C$_{10}$H$_{16}$Cl$_4$N$_6$Pd (P$\bar{1}$, #2)
functional: HSE06 hybrid DFT
calculated band gap: 2.38 eV

β-silver metavanadate (Cm, #8)
functional: r2SCAN meta-GGA
electron effective mass: 4.00 electron masses

C$_{16}$H$_8$O$_9$Sn$_3$ (P$\bar{1}$, #2)
functional: r2SCAN+rVV10
volume: 11.4 Å³ per atom

LaNi$_2$Zn$_4$ (P4$_2$/mnm, #136)
functional: r2SCAN meta-GGA
nearest neighbours (Ni–Zn): 2.50 Å
nearest neighbours (La–Ni): 2.77 Å

LiCa$_3$RuO$_6$ (R$\bar{3}$c, #167)
functional: r2SCAN meta-GGA
field gradient Vzz (Li): -0.023 ×10²¹ V/m²
field gradient's asymmetry (Li): 0.00
quadrupole coupling size (Li): 0.023 MHz
highest NQR line (Li): 0.011 MHz
field gradient Vzz (Ca): -1.60 ×10²¹ V/m²
field gradient's asymmetry (Ca): 0.32

AuP$_3$ (Pmmn, #59)
functional: r2SCAN meta-GGA
resistivity times mean free path along worst axis: 64.8 ×10⁻¹⁶ Ω m²

VPd$_5$As (P4/mmm, #123)
functional: r2SCAN meta-GGA
magnetisation: 0.23 T
spin polarisation at Fermi level: 58 %

La(CO3)(OH) (P212121)
functional: r2SCAN meta-GGA
electron density of states mass: 8.1 m_e
effective density of conduction states at 300 K: 5.8e+20 per cm³
distance to the next conduction band: 0.00 eV
hole mass: 4.8 m_e
hole density of states mass: 7.6 m_e
effective density of valence states at 300 K: 5.3e+20 per cm³

Ba$_2$Ca$_2$BiSbN (I4mm, #107)
functional: r2SCAN+rVV10
field gradient Vzz (Ca): -6.42 ×10²¹ V/m²
field gradient's asymmetry (Ca): 0.08
quadrupole coupling size (Ca): 6.33 MHz
highest NQR line (Ca): 1.36 MHz
field gradient Vzz (Bi): 5.98 ×10²¹ V/m²
field gradient's asymmetry (Bi): 0.00

Bi2Pd3O8 (C2/m)
functional: r2SCAN meta-GGA
calculated band gap: 0.30 eV

copper dialuminide (CuAl$_2$) (Pnma, #62)
functional: r2SCAN meta-GGA
reflectance (450 nm): 76 %
reflectance (550 nm): 72 %
reflectance (633 nm): 75 %
reflectance (650 nm): 75 %

Hf$_5$In$_3$P (P6$_3$/mcm, #193)
functional: r2SCAN meta-GGA
mean Bader charge (Hf): 1.20 e
mean Bader charge (In): -1.41 e
mean Bader charge (P): -1.76 e

Lu$_5$Si$_3$ (P6$_3$/mcm, #193)
functional: r2SCAN meta-GGA
mean Bader charge (Lu): 1.30 e
mean Bader charge (Si): -2.17 e

La8Ag2Zn (C2/m)
functional: r2SCAN meta-GGA
field gradient Vzz (Ag): 8.83 ×10²¹ V/m²
field gradient's asymmetry (Ag): 0.55
field gradient Vzz (Zn): -1.26 ×10²¹ V/m²
field gradient's asymmetry (Zn): 0.48
quadrupole coupling size (Zn): 3.71 MHz
highest NQR line (Zn): 1.07 MHz

Ba$_5$Ga$_2$Ge$_7$ (C2/m, #12)
functional: r2SCAN meta-GGA
states at the Fermi level per eV per atom of its element (Ba 5d): 0.38
states at the Fermi level per eV per atom of its element (Ga 4s): 0.048
states at the Fermi level per eV per atom of its element (Ga 4p): 0.17
states at the Fermi level per eV per atom of its element (Ge 4s): 0.018
states at the Fermi level per eV per atom of its element (Ge 4p): 0.24

CaPtAl$_4$ (Cmcm, #63)
functional: r2SCAN meta-GGA
elastic constant (C44): 50.1 GPa
elastic constant (C55): 67.8 GPa
elastic constant (C66): 52.7 GPa